DFT results

Within HSE06 + spin-orbit coupling, free holes in barium calcium fluoroborate (Cm) is found to have a Seebeck coefficient at 900 K (doping 1e+18 per cm³) of 734 μV/K, a Seebeck coefficient at 900 K (doping 1e+19 per cm³) of 536 μV/K, a Seebeck coefficient at 900 K (doping 1e+20 per cm³) of 337 μV/K and a Seebeck coefficient at 900 K (doping 1e+21 per cm³) of 129 μV/K. Within r²SCAN + spin-orbit coupling, electrons in Na3VO3S (R3c) (remark: The electrons are so heavy that they may hop rather than move in bands, which the calculation assumes) is found to have a Seebeck coefficient at 900 K (doping 1e+18 per cm³) of -858 μV/K, a Seebeck coefficient at 900 K (doping 1e+19 per cm³) of -659 μV/K, a Seebeck coefficient at 900 K (doping 1e+20 per cm³) of -461 μV/K and a Seebeck coefficient at 900 K (doping 1e+21 per cm³) of -261 μV/K. Within HSE06 + spin-orbit coupling, electron carriers in aluminium titanate (Cmc2_1) is found to have a Seebeck coefficient at 900 K (doping 1e+18 per cm³) of -822 μV/K, a Seebeck coefficient at 900 K (doping 1e+19 per cm³) of -624 μV/K, a Seebeck coefficient at 900 K (doping 1e+20 per cm³) of -426 μV/K and a Seebeck coefficient at 900 K (doping 1e+21 per cm³) of -226 μV/K. Free holes in Sr4N2S (Cmcm) was studied in HSE06 + spin-orbit coupling, where its Seebeck coefficient at 900 K (doping 1e+18 per cm³) equals 716 μV/K, its Seebeck coefficient at 900 K (doping 1e+19 per cm³) equals 524 μV/K, its Seebeck coefficient at 900 K (doping 1e+20 per cm³) equals 329 μV/K and its Seebeck coefficient at 900 K (doping 1e+21 per cm³) equals 154 μV/K. Free holes in tiemannite (mercuric selenide) was studied in r²SCAN + spin-orbit coupling (remark: The undoped crystal's own electrons and holes change the coefficient by 10 μV/K or more up to 10¹⁹ per cm³ at 300 K, up to 10²⁰ at 600 K and up to 10²⁰ at 900 K, and the second set's often at heavier doping and lower temperature too. Those values, of which some even have their sign reversed, hang on the overlap, and on giving electrons and holes the same relaxation time. r2SCAN can close a real gap. HSE06 gives these bands no gap), where its Seebeck coefficient at 900 K (doping 1e+18 per cm³) equals -32 μV/K, its Seebeck coefficient at 900 K (doping 1e+19 per cm³) equals -7 μV/K, its Seebeck coefficient at 900 K (doping 1e+20 per cm³) equals 165 μV/K and its Seebeck coefficient at 900 K (doping 1e+21 per cm³) equals 125 μV/K. Within r²SCAN + spin-orbit coupling, electron carriers in Sr3Sc4O9 (R3) is found to have a Seebeck coefficient at 900 K (doping 1e+18 per cm³) of -774 μV/K, a Seebeck coefficient at 900 K (doping 1e+19 per cm³) of -576 μV/K, a Seebeck coefficient at 900 K (doping 1e+20 per cm³) of -377 μV/K and a Seebeck coefficient at 900 K (doping 1e+21 per cm³) of -176 μV/K. Within r²SCAN + spin-orbit coupling, holes in hexagonal BaBr2 (P-62m) is found to have a Seebeck coefficient at 900 K (doping 1e+18 per cm³) of 768 μV/K, a Seebeck coefficient at 900 K (doping 1e+19 per cm³) of 569 μV/K, a Seebeck coefficient at 900 K (doping 1e+20 per cm³) of 371 μV/K and a Seebeck coefficient at 900 K (doping 1e+21 per cm³) of 176 μV/K. Within r²SCAN + spin-orbit coupling, electrons in AgNO3 (R3m) is found to have a Seebeck coefficient at 900 K (doping 1e+18 per cm³) of -667 μV/K, a Seebeck coefficient at 900 K (doping 1e+19 per cm³) of -469 μV/K, a Seebeck coefficient at 900 K (doping 1e+20 per cm³) of -276 μV/K and a Seebeck coefficient at 900 K (doping 1e+21 per cm³) of -113 μV/K. Within HSE06 + spin-orbit coupling, electron carriers in LuAuSi (P-6m2) is found to have a Seebeck coefficient at 900 K (doping 1e+18 per cm³) of -21 μV/K, a Seebeck coefficient at 900 K (doping 1e+19 per cm³) of -21 μV/K, a Seebeck coefficient at 900 K (doping 1e+20 per cm³) of -23 μV/K and a Seebeck coefficient at 900 K (doping 1e+21 per cm³) of -38 μV/K. Holes in Cs7Au5O2 (Immm) was studied in HSE06 + spin-orbit coupling, where its Seebeck coefficient at 900 K (doping 1e+18 per cm³) equals 694 μV/K, its Seebeck coefficient at 900 K (doping 1e+19 per cm³) equals 495 μV/K, its Seebeck coefficient at 900 K (doping 1e+20 per cm³) equals 296 μV/K and its Seebeck coefficient at 900 K (doping 1e+21 per cm³) equals 89 μV/K. Electron carriers in Ag2HgSiSe4 (I-42m) was studied in HSE06 + spin-orbit coupling, where its Seebeck coefficient at 900 K (doping 1e+18 per cm³) equals -374 μV/K, its Seebeck coefficient at 900 K (doping 1e+19 per cm³) equals -195 μV/K and its Seebeck coefficient at 900 K (doping 1e+20 per cm³) equals -86 μV/K. Free holes in C4H5ON2I (P-1) was studied in HSE06 + spin-orbit coupling, where its Seebeck coefficient at 900 K (doping 1e+18 per cm³) equals 755 μV/K, its Seebeck coefficient at 900 K (doping 1e+19 per cm³) equals 556 μV/K, its Seebeck coefficient at 900 K (doping 1e+20 per cm³) equals 358 μV/K and its Seebeck coefficient at 900 K (doping 1e+21 per cm³) equals 162 μV/K. Electron carriers in NdTeCl (P4/nmm) was studied in HSE06 hybrid DFT, where its Seebeck coefficient at 900 K (doping 1e+18 per cm³) equals -500 μV/K, its Seebeck coefficient at 900 K (doping 1e+19 per cm³) equals -318 μV/K and its Seebeck coefficient at 900 K (doping 1e+20 per cm³) equals -140 μV/K. Free holes in BaZr2F10 (C2/c) was studied in HSE06 + spin-orbit coupling (remark: The holes are so heavy that they may hop rather than move in bands, which the calculation assumes), where its Seebeck coefficient at 900 K (doping 1e+18 per cm³) equals 881 μV/K, its Seebeck coefficient at 900 K (doping 1e+19 per cm³) equals 683 μV/K, its Seebeck coefficient at 900 K (doping 1e+20 per cm³) equals 484 μV/K and its Seebeck coefficient at 900 K (doping 1e+21 per cm³) equals 288 μV/K. Free holes in ZnBeS2 (Pna2_1) was studied in HSE06 + spin-orbit coupling, where its Seebeck coefficient at 900 K (doping 1e+18 per cm³) equals 711 μV/K, its Seebeck coefficient at 900 K (doping 1e+19 per cm³) equals 513 μV/K, its Seebeck coefficient at 900 K (doping 1e+20 per cm³) equals 319 μV/K and its Seebeck coefficient at 900 K (doping 1e+21 per cm³) equals 146 μV/K. Within HSE06 + spin-orbit coupling, electron carriers in caesium metavanadate (Pbcm) (remark: The electrons are so heavy that they may hop rather than move in bands, which the calculation assumes) is found to have a Seebeck coefficient at 900 K (doping 1e+18 per cm³) of -829 μV/K, a Seebeck coefficient at 900 K (doping 1e+19 per cm³) of -631 μV/K, a Seebeck coefficient at 900 K (doping 1e+20 per cm³) of -432 μV/K and a Seebeck coefficient at 900 K (doping 1e+21 per cm³) of -230 μV/K. Free holes in CZSiS (Pmn2_1) was studied in r²SCAN + spin-orbit coupling, where its Seebeck coefficient at 900 K (doping 1e+18 per cm³) equals 733 μV/K, its Seebeck coefficient at 900 K (doping 1e+19 per cm³) equals 535 μV/K, its Seebeck coefficient at 900 K (doping 1e+20 per cm³) equals 341 μV/K and its Seebeck coefficient at 900 K (doping 1e+21 per cm³) equals 170 μV/K. Free holes in Ba2CuO2Br (R-3m) was studied in r²SCAN + spin-orbit coupling (remark: The holes are so heavy that they may hop rather than move in bands, which the calculation assumes), where its Seebeck coefficient at 900 K (doping 1e+18 per cm³) equals 874 μV/K, its Seebeck coefficient at 900 K (doping 1e+19 per cm³) equals 675 μV/K, its Seebeck coefficient at 900 K (doping 1e+20 per cm³) equals 476 μV/K and its Seebeck coefficient at 900 K (doping 1e+21 per cm³) equals 276 μV/K. Electron carriers in SrBi2F8 (C2/m) was studied in r²SCAN + spin-orbit coupling, where its Seebeck coefficient at 900 K (doping 1e+18 per cm³) equals -808 μV/K, its Seebeck coefficient at 900 K (doping 1e+19 per cm³) equals -609 μV/K, its Seebeck coefficient at 900 K (doping 1e+20 per cm³) equals -411 μV/K and its Seebeck coefficient at 900 K (doping 1e+21 per cm³) equals -210 μV/K. Electron carriers in Zr2NiAs2 (P6_3/mmc) was studied in HSE06 + spin-orbit coupling, where its Seebeck coefficient at 900 K (doping 1e+18 per cm³) equals -32 μV/K, its Seebeck coefficient at 900 K (doping 1e+19 per cm³) equals -33 μV/K, its Seebeck coefficient at 900 K (doping 1e+20 per cm³) equals -34 μV/K and its Seebeck coefficient at 900 K (doping 1e+21 per cm³) equals -44 μV/K. Free holes in YbPo (Fm-3m) was studied in r²SCAN + spin-orbit coupling (remark: The undoped crystal's own electrons and holes change the coefficient by 10 μV/K or more up to 10²¹ per cm³ at 300 K, up to 10²¹ at 600 K and up to 10²¹ at 900 K, and the second set's often at heavier doping and lower temperature too. Those values, of which some even have their sign reversed, hang on the overlap, and on giving electrons and holes the same relaxation time. r2SCAN can close a real gap. HSE06 gives these bands a gap of 0.45 eV; The holes are so heavy that they may hop rather than move in bands, which the calculation assumes), where its Seebeck coefficient at 900 K (doping 1e+18 per cm³) equals -78 μV/K, its Seebeck coefficient at 900 K (doping 1e+19 per cm³) equals -78 μV/K, its Seebeck coefficient at 900 K (doping 1e+20 per cm³) equals -79 μV/K and its Seebeck coefficient at 900 K (doping 1e+21 per cm³) equals -85 μV/K. Within HSE06 + spin-orbit coupling, free holes in CuScSeS (C2/m) is found to have a Seebeck coefficient at 900 K (doping 1e+18 per cm³) of 622 μV/K, a Seebeck coefficient at 900 K (doping 1e+19 per cm³) of 426 μV/K, a Seebeck coefficient at 900 K (doping 1e+20 per cm³) of 251 μV/K and a Seebeck coefficient at 900 K (doping 1e+21 per cm³) of 130 μV/K. Within HSE06 + spin-orbit coupling, free holes in MgZn3S4 (P-43m) is found to have a Seebeck coefficient at 900 K (doping 1e+18 per cm³) of 760 μV/K, a Seebeck coefficient at 900 K (doping 1e+19 per cm³) of 562 μV/K, a Seebeck coefficient at 900 K (doping 1e+20 per cm³) of 365 μV/K and a Seebeck coefficient at 900 K (doping 1e+21 per cm³) of 180 μV/K. Within r²SCAN + spin-orbit coupling, electron carriers in La3BiO3 (C2/m) (remark: The undoped crystal's own electrons and holes change the coefficient by 10 μV/K or more up to 10¹⁸ per cm³ at 600 K and up to 10²⁰ at 900 K, and the second set's often at heavier doping and lower temperature too. Those values, of which some even have their sign reversed, hang on the gap, and on giving electrons and holes the same relaxation time. r2SCAN usually makes a gap too narrow. HSE06 gives these bands a gap of 0.89 eV) is found to have a Seebeck coefficient at 900 K (doping 1e+18 per cm³) of 354 μV/K, a Seebeck coefficient at 900 K (doping 1e+19 per cm³) of 96 μV/K, a Seebeck coefficient at 900 K (doping 1e+20 per cm³) of -364 μV/K and a Seebeck coefficient at 900 K (doping 1e+21 per cm³) of -197 μV/K. Within HSE06 + spin-orbit coupling, electron carriers in YWN3 (R3c) is found to have a Seebeck coefficient at 900 K (doping 1e+18 per cm³) of -723 μV/K, a Seebeck coefficient at 900 K (doping 1e+19 per cm³) of -525 μV/K, a Seebeck coefficient at 900 K (doping 1e+20 per cm³) of -327 μV/K and a Seebeck coefficient at 900 K (doping 1e+21 per cm³) of -140 μV/K. Electron carriers in TlTmS2 (R-3m) was studied in HSE06 hybrid DFT, where its Seebeck coefficient at 900 K (doping 1e+18 per cm³) equals -701 μV/K, its Seebeck coefficient at 900 K (doping 1e+19 per cm³) equals -503 μV/K, its Seebeck coefficient at 900 K (doping 1e+20 per cm³) equals -306 μV/K and its Seebeck coefficient at 900 K (doping 1e+21 per cm³) equals -127 μV/K. Within HSE06 + spin-orbit coupling, free holes in HfPtGe (Pnma) is found to have a Seebeck coefficient at 900 K (doping 1e+18 per cm³) of -21 μV/K, a Seebeck coefficient at 900 K (doping 1e+19 per cm³) of -19 μV/K, a Seebeck coefficient at 900 K (doping 1e+20 per cm³) of 0 μV/K and a Seebeck coefficient at 900 K (doping 1e+21 per cm³) of 74 μV/K. Free holes in Ba2BiInO6 (Fm-3m) was studied in HSE06 + spin-orbit coupling, where its Seebeck coefficient at 900 K (doping 1e+18 per cm³) equals 161 μV/K, its Seebeck coefficient at 900 K (doping 1e+19 per cm³) equals 617 μV/K, its Seebeck coefficient at 900 K (doping 1e+20 per cm³) equals 434 μV/K and its Seebeck coefficient at 900 K (doping 1e+21 per cm³) equals 243 μV/K. Within r²SCAN + spin-orbit coupling, free holes in cobalt arsenic sulfide (Pca2_1) (remark: The undoped crystal's own electrons and holes change the coefficient by 10 μV/K or more up to 10¹⁸ per cm³ at 900 K, and the second set's often at heavier doping and lower temperature too. Those values hang on the gap, and on giving electrons and holes the same relaxation time. r2SCAN usually makes a gap too narrow. HSE06 gives these bands a gap of 1.73 eV) is found to have a Seebeck coefficient at 900 K (doping 1e+18 per cm³) of 433 μV/K, a Seebeck coefficient at 900 K (doping 1e+19 per cm³) of 575 μV/K, a Seebeck coefficient at 900 K (doping 1e+20 per cm³) of 387 μV/K and a Seebeck coefficient at 900 K (doping 1e+21 per cm³) of 195 μV/K. Within r²SCAN + spin-orbit coupling, free holes in La6Ge3S14 (P3) is found to have a Seebeck coefficient at 900 K (doping 1e+18 per cm³) of 666 μV/K, a Seebeck coefficient at 900 K (doping 1e+19 per cm³) of 472 μV/K, a Seebeck coefficient at 900 K (doping 1e+20 per cm³) of 272 μV/K and a Seebeck coefficient at 900 K (doping 1e+21 per cm³) of 51 μV/K. Free holes in InTiF5 (Immm) was studied in HSE06 + spin-orbit coupling, where its Seebeck coefficient at 900 K (doping 1e+18 per cm³) equals 715 μV/K, its Seebeck coefficient at 900 K (doping 1e+19 per cm³) equals 517 μV/K, its Seebeck coefficient at 900 K (doping 1e+20 per cm³) equals 320 μV/K and its Seebeck coefficient at 900 K (doping 1e+21 per cm³) equals 132 μV/K. Electron carriers in CaAu2F8 (I422) was studied in r²SCAN + spin-orbit coupling, where its Seebeck coefficient at 900 K (doping 1e+18 per cm³) equals -819 μV/K, its Seebeck coefficient at 900 K (doping 1e+19 per cm³) equals -621 μV/K, its Seebeck coefficient at 900 K (doping 1e+20 per cm³) equals -423 μV/K and its Seebeck coefficient at 900 K (doping 1e+21 per cm³) equals -226 μV/K.